DFT results

Q: What does r2SCAN give for a neutral Zr monovacancy in HfZr$_4$N$_4$ (space group I4/m, no. 87) (Zr-rich)?
A: The formation energy is 3.52 eV.

Q: What does r2SCAN with HSE06 band edges give for H vacancy in LiCl·H2O (space group Cmcm) (in the growth that favours it most)?
A: The formation energy with Fermi level in mid gap is 0.25 eV.